{"compound": "W at the Σ11 (113)[1-10] symmetric tilt grain boundary in fcc Ir", "system": "substituting for Ir, 1.17 solute atoms per nm²", "method": "r2SCAN", "nearest-neighbor W-Ir distance (shortest) [Å]": 2.64, "W solute Bader net charge [e]": 1.37, "dilation normal to the GB plane relative to the clean GB [Å]": 0.01}